Crystal  Symmetry  System  Functional  net spin moment [μB per atom]
orthorhombic V-Mo-Ni-Ga compound VMoNiGa2  No. 64  -  PBE  0.00
tetragonal magnesium cadmium manganese telluride MgCd2Mn3Te6  No. 123  under 1 GPa pressure  LDA  1.15